compound; symmetry; case; functional; result
Sc5As4S; #139; -; PET-OMat-S (machine-learned potential); energy of formation -1.48 eV per atom
RbKS5; Cm; -; r2SCAN; calculated smallest direct gap 1.599 eV
In2C3P6; #65; -; r2SCAN; "density of states within about 0.4 eV of the Fermi level 0.318 states/eV per atom; shear modulus (Hill average) 7.73 GPa; Young's modulus (Hill average) 21.22 GPa; Poisson's ratio (Hill average) 0.372; longitudinal speed of sound in a polycrystal 3.374 km/s; transverse speed of sound in a polycrystal 1.523 km/s"
Al3PtTiTa; #164; P-3m1 chemical order, 62% hetero-pairs; rSCAN; density of states within about 0.4 eV of the Fermi level 0.631 states/eV per atom